{"formula": "MgCu₂SiSe₄", "sg": "I4̄2m", "xc": "PET-OMat-S (machine-learned potential)", "formation enthalpy [eV/atom]": -0.53}
{"formula": "Ca₆Sn₂NS", "sg": "Fm3̄m", "case": "In_Sn center, 1 in 8", "xc": "r2SCAN", "electronic DOS in a window of about ±0.4 eV centered on the Fermi energy [states/eV per atom]": 0.463}
{"formula": "BaNiO₃(112̄0) surface", "sg": "P6₃mc", "case": "8.4 Å film", "xc": "HSE06", "calculated bandgap energy [eV]": 2.53}
{"formula": "Yb₂CdS₄", "sg": "I4₁/amd", "case": "neutral Vac_S center, 28-atom cell", "xc": "r2SCAN", "average outward displacement of the defect's nearest neighbors [Å]": 0.445, "maximum change in position of a host atom [Å]": 1.002}
{"formula": "Ge₄Sb₂Te₅Se", "sg": "Pm", "xc": "r2SCAN+rVV10", "avg. distance from Se to its 2 NNs [Å]": 2.555, "avg. distance from Te to its 2 NNs [Å]": 2.746}
{"formula": "Ba2Al7Ge", "sg": "P-4m2", "case": "Pb substituting for Al (site 3 of 5), 1 in 28", "xc": "HISS", "electronic DOS in a window of about ±0.4 eV centered on the Fermi energy [states/eV per atom]": 0.211}
{"formula": "BaAg₂GeSeS₃", "sg": "Cm", "xc": "SevenNet-l3i5 (machine-learned potential)", "remark": "doubtful: the cell and its end members may not have kept one structure", "ΔE_mix vs. I4̄2m BaAg₂GeS₄ and I4̄2m BaAg₂GeSe₄ [meV/atom]": 4.651}
{"formula": "LuCuAs₂", "sg": "P4/nmm", "case": "Au_Cu center, 1 in 8", "xc": "TM", "electronic DOS in a window of about ±0.4 eV centered on the Fermi energy [states/eV per atom]": 0.244}